DFT results

| Formula | Symmetry | Theory | ΔH_mix relative to CdIn₂SiAs₄ (I4̄2m) and CdGa₂SiAs₄ (I4̄2m) [meV per atom] |
|---|---|---|---|
| CdInGaSiAs₄ | I4̄ | WC | -1.400 |